First-principles data

the tetragonal PtSi (110) surface (space group I4/mcm, No. 140) (11.6 Å thin film) was studied in DFT-PBEsol, where its surface formation energy equals 1.0 J/m².